Calculated properties

Q: What does PBEsol on r2SCAN geometries give for a Sb atom occupying a Ru lattice site (SbRu) in RuSi (Pm-3m) (rich limits set by the pure elements or spontaneous vacancies, ignoring other compounds) (remark: not checked against measurements; may not be converged with the cell's size)?
A: The defect formation energy of dissolved Sb, Ru-rich chemical potentials, bulk Sb reference is 5.97 eV and the defect formation energy of dissolved Sb, Si-rich chemical potentials, bulk Sb reference is 5.05 eV.

Task: estimate the r²SCAN result for the H-Be pair (H_i–Be_Ga) in CuAu-I ordered GaInAs2 (P-4m2) (an ordered alloy, in its lowest form at each charge) (remark: not checked against measurements).
Answer: algebraically smallest eigenvalue of Pij, the elastic dipole tensor, in the 0 charge state (positive if the crystal expands) -2.0 eV, P2 (q = 0), elastic dipole tensor eigenvalue with P1 ≤ P2 ≤ P3 (positive for expansion) -1.2 eV and highest principal component of the elastic dipole tensor, P_max (charge state 0, positive for expansion of the host) 2.8 eV

Task: estimate the r2SCAN+rVV10 result for polar orthorhombic (Pca21) Hf0.5Zr0.5O2 with Al on 3.12% of the cation sites and P on 3.12% of the cation sites (stress-free, one quasi-random Hf15Zr15AlPO64 cell, uniform polarization reversal with oxygen crossing the cation planes, through Pbcm) (remark: this method missed its lab check; real films switch at far lower fields).
Answer: intrinsic coercive field from the maximum slope of the switching path, forward 27.7 MV/cm and intrinsic coercive field from max. dE/dP along the path, backward switching 26.2 MV/cm

Task: estimate the r²SCAN result for an In atom (bonded to 5 O; 3.77 Å from the defect) (the lower in coupling of 2 such) at interstitial H (charge -1; as H on metal; nearest metals Ga at 1.6 Å, In at 2.0 Å, Zn at 3.0 Å, Ga at 3.1 Å and In at 3.5 Å) in a-In–Ga–Zn–O with cation ratio In:Ga:Zn = 2:3:1 (remark: such values missed their lab check, which had only other elements; a learned potential made the glass; usually not the lowest form at this charge; includes a lasting rearrangement of the glass).
Answer: C_Q(¹¹⁵In) -160 MHz and ηQ 0.82

Q: What does RPBE//r2SCAN+rVV10 give for the reaction SiH2Cl2(g) + H* → SiH2Cl* + HCl(g) (exchange with a surface group; the molecule's Cl atom bonds to the surface group's H atom, and the rest of the molecule stays on the surface) at a surface Ga atom on H-covered GaN(0001) surface (H on three top atoms in four, 1.05 nm² cell) (remark: not checked against measurements)?
A: The adsorption energy before reaction, E(adsorbed) − E(separated) is 0.11 eV, the E_rxn (separated products vs. separated reactants) is 1.00 eV, the E_rxn with the gaseous product still adsorbed, relative to the separated reactants is 0.82 eV and the ΔE_des of the gaseous product is 0.18 eV.

Q: What does r2SCAN+rVV10 give for a surface Y atom (bonded to 5 O, and to O of the adsorbate; 1.4 Å below the adsorbate-free surface's top heavy atom; one of 3 alike) beside reacted HCOOH (split into CHO2 (on Y) and H (on O)) on fluorinated bixbyite-type Y2O3(111) with 3.1 F atoms/nm² in bridge sites (coverage 0.52 per nm²) (remark: other products may be lower)?
A: The shortest Y–O bond length is 2.17 Å, the longest Y–O bond length is 2.45 Å and the Y–O bond length to the adsorbate is 2.36 Å.

Q: What does r2SCAN ΔSCF on r2SCAN+rVV10 geometries give for a C atom (bonded to 3 H and Al; one of 2 alike) of intact adsorbed AlMe2Cl on bare monoclinic HfO2(001) (coverage 0.95 per nm²) (remark: its lab check passed, but had no case like this; the surface is metastable, as it has a lower form; a bond of the surface opens)?
A: The C 1s core-level binding energy (CLBE, from the surface's pre-adsorption vacuum level, aligned to one measured peak) is 288.34 eV.

Task: estimate the optB88-vdW//rev-vdW-DF2 result for CH3CH2I* → C2H5* + I* on Ru(0001) with 1.3 hfac ligands per nm² preadsorbed (1.59 nm² cell, hfac: hexafluoroacetylacetonate) (remark: the same calculation in rev-vdW-DF2 missed its lab check on clean surfaces' barriers; any barrier to entering the layer is left out; further bonds break past the saddle).
Answer: energy of the activated complex relative to the reactant in the gas phase -1.54 eV

Q: What does r²SCAN give for S at a vacancy trap on the Au sublattice of Al2Au (Fm-3m) (S next to 8 Al)?
A: The shortest sulfur-aluminum distance is 2.75 Å and the off-center displacement of S from the vacancy at the nearest ideal Au site is 0.00 Å.

Task: estimate the HSE result for the Cl-Al pair (ClO–AlZr) in baddeleyite (ZrO2) (in its lowest form at each charge) (remark: the supercell may bias an open shell's anisotropy; unreliable, as a carrier is only weakly bound; not checked against measurements).
Answer: algebraically smallest eigenvalue of Pij, the elastic dipole tensor, in the -1 charge state with EF at the valence-band edge (positive if the crystal expands) -2.3 eV, intermediate principal value of the elastic dipole tensor (positive = expansive) for charge state -1, Fermi level at the VBM 8.2 eV and largest principal elastic dipole component, q = -1, Fermi level referenced to and set at the VBM (positive sign for lattice dilation) 13.8 eV

Q: What does r2SCAN with semicore states give for an O atom (bonded to 3 Ga at 1.84 to 1.89 Å) in amorphous In-Ga oxide (In:Ga = 1:2) (defect-free, quenched sample 3) (remark: such values missed their lab check; a learned potential made the glass)?
A: The ¹⁷O quadrupolar coupling constant C_Q is 6.48 MHz.

Q: What does ωB97M-V//ωB97X-D3(BJ) give for the gas-phase dissociation Zr(NMe2)3(SMe)⁻ → Zr(NMe2)3⁻ + SMe (remark: not checked against measurements)?
A: The dissociation energy D_0 is 3.80 eV.

Task: estimate the r2SCAN + transition-state theory result for an interstitial O2 molecule in amorphous Ga-Zn oxide (Ga:Zn = 1:2) (mean over sites beside voids) (remark: a learned potential made the glass; not checked against measurements; it may sooner change its charge at most sites; a lower hop is often missed; one hop doesn't show how mobile it is).
Answer: log10(Γ/s⁻¹) for O2 site-to-site hopping via the lowest barrier, q = 0, T = 100 °C -6.4, log10(Γ/s⁻¹) for O2 site-to-site hopping via the lowest barrier, q = 0, T = 250 °C -1.2 and log10(Γ/s⁻¹) for O2 site-to-site hopping via the lowest barrier, q = 0, T = 400 °C 1.7

Q: What does RPBE on rescaled r2SCAN geometries give for an isolated 1.13 nm thick (11-20) slab of MoP (P-6m2) (7 atomic layers, with 5.6 H atoms/nm² adsorbed in an ordered layer on the top face) (remark: not checked against measurements)?
A: The adsorption energy per H atom relative to ½ H2 (negative = bound, no ZPE) is -0.44 eV.

Task: estimate the HSE result for an O atom (bonded to 1 H at 0.97 Å and 3 Al at 1.97 to 2.02 Å; bonded to the added H; 0.9 Å into the amorphous Al2O3 from the interface) at interstitial H (charge +1; 0.5 Å into the amorphous Al2O3 from the interface) in a stack of amorphous Al2O3 on the (-201) surface of β-Ga2O3 (remark: one small model of the interface; the glass has partly ordered).
Answer: IAO partial charge on O in the ground state -0.72 e

Task: estimate the r²SCAN result for H interstitial close to the Ge(001)/Al2O3 interface (3.9 Å into the Ge from interface 1, the upper (001) face of Ge against Al2O3, bonded to 2 Ge at charge +1, bonded to 1 Ge at charge -1, Fermi level at the VBM of Ge, against H2 molecules) (remark: one site in one model; not checked against measurements).
Answer: formation energy of the defect with charge q = +1 1.30 eV, formation energy of the defect with charge q = 0 1.46 eV and formation energy of the defect with charge q = -1 1.58 eV

Q: What does r2SCAN+rVV10//rev-vdW-DF2 give for the surface step MeCp* + O* → cyclo[C(CH2)CHCHCHCH]* + OH* on Ir(100) (remark: the same calculation in rev-vdW-DF2 missed its lab check; the barrier may be too low, as DFT didn't follow the whole path)?
A: The activation barrier from reactants adsorbed at infinite separation is 0.71 eV.

Q: What does HSE06-D3(BJ) on r2SCAN+rVV10 geometries give for one C atom on free-standing monolayer h-BN with a four-atom hole (one B and its three neighbours) (where it lands) (remark: bonds of the sheet break open)?
A: The total magnetic moment is 2 Bohr magnetons and the calculated E_gap(Γ) for a sheet supercell of 68 atoms is 2.86 eV.

Task: estimate the PBEsol ΔSCF on r2SCAN+rVV10 geometries result for a Si atom (bonded to 3 C and N) of intact adsorbed SiMe3(NMe2) on buckled-dimer Si0.5Ge0.5(100)p(2×2) surface without adsorbates (coverage 0.82 per nm²) (remark: its lab check passed, but had no case like this; one random arrangement of the alloy).
Answer: Si 2p3/2 core-level binding energy (CLBE, from the surface's pre-adsorption vacuum level, aligned to one measured peak) 106.49 eV and Si 2p3/2 relative binding energy (substrate line set to zero) 2.19 eV

Q: What does transition-state theory on r2SCAN+rVV10 with RPBE's prefactor give for N_1 on Ni(100) (remark: this method missed its lab check on barriers)?
A: The adatom hop rate per path along the easy diffusion direction at 25 °C is 1.4e-15 s⁻¹, the adatom hop rate per path along the easy diffusion direction at 100 °C is 4.9e-10 s⁻¹, the adatom hop rate per path along the easy diffusion direction at 250 °C is 0.0010 s⁻¹ and the adatom hop rate per path along the easy diffusion direction at 400 °C is 3.3 s⁻¹.

Task: estimate the RPBE//rev-vdW-DF2 result for H2O adsorbed on Al-terminated D023-ZrAl3(110) (remark: the same calculation in rev-vdW-DF2 missed its lab check).
Answer: E_ads (negative if bound) -0.30 eV

Q: What does transition-state theory on HSE06//r2SCAN+rVV10 with r2SCAN+rVV10's prefactor give for a single Ru adatom on monolayer h-BN under 3% of biaxial tension (remark: the same calculation in r2SCAN+rVV10 missed its lab check on barriers)?
A: The adatom hop rate per path along the easy diffusion direction at 25 °C is 1.5e+06 s⁻¹, the adatom hop rate per path along the easy diffusion direction at 100 °C is 2.8e+07 s⁻¹, the adatom hop rate per path along the easy diffusion direction at 250 °C is 7.8e+08 s⁻¹ and the adatom hop rate per path along the easy diffusion direction at 400 °C is 4.9e+09 s⁻¹.

Task: estimate the r²SCAN result for Ga diffusing by the vacancy mechanism in IrSi (Pnma) (on Si's site, paired with a vacancy of Si, axes b < a < c, rich limits set by the pure elements or spontaneous vacancies, ignoring other compounds) (remark: this method missed its lab check; diffusion in real samples may be far faster).
Answer: activation energy of diffusion with equilibrium vacancies, Ir-rich 3.07 eV and activation energy of diffusion with equilibrium vacancies, Si-rich 4.54 eV

Q: What does RPBE on r2SCAN geometries give for Be impurity in W (Pm-3n) (remark: the same calculation in r2SCAN missed its lab check on differences between solutes)?
A: The equilibrium Ea for diffusion via vacancies, from the ground-state site is 5.81 eV.